First-principles data

GGA-PBE predicts that CuAu-ordered InGaP2 (space group P-4m2) has a lattice constant a of 4.042 Å, a lattice constant c of 5.766 Å, a density of 4.346 g/cm³ and a mean distance to the nearest neighbour of 2.449 Å. r²SCAN+rVV10 gives Al2B4N5P (space group Cm) (at 1 GPa) a density of states within about 0.4 eV of the Fermi level of 0.081 states/eV per atom.